DFT results

magnesium tin nitride (MgSnN2) (space group Pna21, orthorhombic), (320) facet | DFT-r2SCAN (remark: may be polar) | surface energy 1.88 J/m2
lithium strontium antimonide (LiSrSb) (space group Pnma, orthorhombic), (100) facet | r2SCAN+rVV10 | surface energy 0.83 J/m2
intermetallic V6ReFe3(01-15) slab (space group R-3m, rhombohedral) | DFT-r2SCAN | surface energy 2.84 J/m2
Fe2RuBe2Si3 (space group P4/mmm), (112) surface, no spin | DFT-r2SCAN | surface energy 2.14 J/m2